Computed values

Na3NO3Se (R3c, no. 161) / PBEsol / bulk modulus 35 GPa
Cs4Ca4AsPSb2 (Aem2) / PET-OMAD-S (machine-learned potential) / mean atomic volume 38.3 Å^3/atom
TiNbRu3Al3 (Pmm2, no. 25) / PBEsol+SOC / electronic DOS in a window of about ±0.2 eV centered on the Fermi energy 0.730 states/eV per atom
Ge2ZrSnO6 (P4/mmm) / PBEsol / mean atomic volume 13.3 Å^3/atom
Mn4GaC2As (P-6m2, no. 187), at 4.5 GPa / mTASK / electronic DOS in a window of about ±0.2 eV centered on the Fermi energy 0.343 states/eV per atom / spin polarization around the Fermi energy 14.85 % / highest spin magnetic moment among all atomic sites 3.109 Bohr magnetons
SrAu2GeO4 (I222, no. 23) / PBEsol (remark: doubtful) / mean NN distance 1.955 Å / cell length a 5.673 Å / average nearest-neighbor distance at the 2-coordinate O site 1.926 Å
TiSnTe4 (Cmc21) / rev-vdW-DF2 / formation enthalpy -0.39 eV atom⁻¹
GaB5N4P2 (P-6m2, no. 187) / RPA@r2SCAN / formation enthalpy 0.13 eV atom⁻¹